Within PBEsol, the (111) facet of Cs2PoI6 (space group Fm-3m) (20.3 Å film) is found to have a VBM depth below vacuum of 5.72 eV.

Iron-site lithium (Li_Fe) (next to 8 Fe) in triiron aluminide (space group Fm-3m) (1 in 24) was studied in r2SCAN, where its ΔE_sub equals 0.98 eV.

Within r2SCAN+SOC, the (110) facet of ordered Hf0.5Zr2.5In2 (space group P4/mmm) (4.4 Å film) (remark: doubtful: it includes the strain energy of another functional's geometry) is found to have a surface energy σ of 1.45 J/m².

The (101) facet of Co4Zn (space group I4/m) (8.9 Å film) was studied in PBEsol, where its E_vac − E_F equals 4.32 eV.

The (110) surface of Ni3InAl2 (space group P4/mmm) (8.3 Å film) was studied in GAM, where its E_vac − E_F equals 4.47 eV.

Mg2Sc2MnS6 (space group C2/m) was studied in PBEsol, where its net spin moment equals 0.45 μB per atom.

Within HSE06, nitrogen-site carbon (C_N) in Ti3Ga2N (space group P4_132) (1 in 4) is found to have a density of electronic states g(E) within roughly 0.4 eV on either side of the Fermi level of 0.556 states/eV per atom.

Within r2SCAN, the (001) surface of CaAs2 (space group Pnma) (20.7 Å film) is found to have a surface energy σ of 0.74 J/m².

ordered In0.2Al0.4Ga0.4Sb (space group Imm2) was studied in r2SCAN+D4 (remark: doubtful: it includes the strain energy of another functional's geometry), where its formation energy equals -0.21 eV/atom.

Within r2SCAN, the neutral gallium vacancy (V_Ga) (site 4 of 5) in Ga5N2P3 (space group Cm) (30-atom cell) (remark: doubtful: the moment doesn't fit the electron count, so bands are partly filled on this k-mesh) is found to have a total magnetic moment per cell of 1.768 μB and a largest atomic spin magnetic moment of 0.576 μB.

The (110) surface of La5As4S (space group I4/mmm) (6.1 Å film) was studied in HSE06, where its density of electronic states g(E) within roughly 0.2 eV on either side of the Fermi level equals 0.261 states/eV per atom.

Within r2SCAN, Sc3RhCo2Ge3 (space group Amm2) is found to have a lattice parameter a of 3.812 Å, a b lattice parameter of 11.13 Å, a c lattice constant of 6.572 Å, a mass density of 6.828 g/cm³, an average nearest-neighbour interatomic distance of 2.536 Å and a smallest interatomic separation of 2.412 Å.

Hafnium-site lanthanum (La_Hf) in Hf2Cr3Si (space group P6_3/mmc) (1 in 12) was studied in optB88-vdW, where its density of electronic states g(E) within roughly 0.4 eV on either side of the Fermi level equals 0.903 states/eV per atom.

Within PBE0, CsRb3Li2Sb2 (space group Pm) is found to have a strong optical absorption onset E_onset at 10 μm⁻¹ of 2.797 eV, a R at 589 nm of 20.94 %, a real refractive index (589 nm) of 2.687, an extinction coefficient at 589 nm of 0.009, a real refractive index (193 nm) of 1.116 and an extinction coefficient at 193 nm of 1.105.

The (100) facet of CaPdBN (space group P4/nmm) (13.1 Å film) was studied in r2SCAN, where its VBM depth below vacuum equals 3.25 eV.

Sr2IrNiO6 (space group I4/m) was studied in r2SCAN+rVV10, where its largest atomic spin magnetic moment equals 1.774 μB.

The (001) facet of VNbO4 (space group I4_1/a) (5.1 Å film) was studied in BEEF-vdW, where its E_vac − E_F equals 4.94 eV.

Within r2SCAN, a (100) surface slab of YTe2 (about 11 Å thick) is found to have an E_vac − E_F of 5.32 eV.

Within PBEsol, KLi2NiO2 (space group I4/mmm) is found to have a spin polarization near the Fermi level of -96.11 % and a largest atomic spin magnetic moment of 0.732 μB.

Within r2SCAN, the (100) facet of Sc4Ge2O (space group I4/mmm) (10.3 Å film) is found to have a density of electronic states g(E) within roughly 0.2 eV on either side of the Fermi level of 0.904 states/eV per atom.

Within PBEsol, ordered Hg0.25Mg0.5Zn0.25Te (space group Pmm2) is found to have a formation energy of -0.54 eV/atom.

V3Cr (space group P4/mmm) was studied in AM05, where its calculated E_gap equals 0.00 eV.

Within r2SCAN+rVV10, tin-site niobium (Nb_Sn) in Ruddlesden–Popper Ba3Sn2O7 (1 in 4) (remark: doubtful: it includes the strain energy of another functional's geometry) is found to have a ΔE_sub of -2.57 eV.

A (10-10) film of SrPt2CuSi2 (about 11 Å thick (on the ordered crystal's own axes), with Pd for the outermost Pt) was studied in PBEsol, where its calculated E_gap equals 0.00 eV.